Calculated properties

r2SCAN meta-GGA gives PtBaO3 [C2/m] a calculated density of 8.201 g cm⁻³, an avg. NN distance r_NN of 2.173 Å, a lattice constant a of 10.05 Å, a lattice parameter b of 5.668 Å, a cell parameter along the c axis of 5.547 Å and a lattice angle β of the conventional cell of 103.0 °.
r2SCAN meta-GGA predicts that ordered In0.5Al0.5P0.25Sb0.75 [Pmm2] (in the unit cell of In2Al2AsSb3) has an avg. NN distance r_NN of 2.652 Å and an average of the 4 shortest interatomic distances from the P site of 2.574 Å.
vdW-DF3-opt2 predicts that ordered K0.5Na0.5CuBr2 [I222] has an average electron effective mass of 0.60 mₑ.
vdW-DF3-opt1 predicts that AgBa2 [I4/mcm] (remark: without LO-TO splitting) has a highest optical phonon frequency at Γ of 86 cm⁻¹.
DFT (PBEsol) predicts that RhMo2Ti3 [P4/mmm] has a bulk modulus K of 196 GPa.
PET-OMAD-S (machine-learned potential) predicts that In4NAs2Bi [R3m] (in the unit cell of In4NAs2Sb) (remark: without LO-TO splitting) has a highest optical phonon frequency at Γ of 510 cm⁻¹.
HISS+SOC gives RaSe [Fm-3m] (in the unit cell of RaTe) a calculated direct gap E_g,dir of 2.749 eV.
PET-MAD-S 1.6 (machine-learned potential) predicts that GaLuAg2Se4 [I-4] has a volume per atom of 26.9 Å³/atom.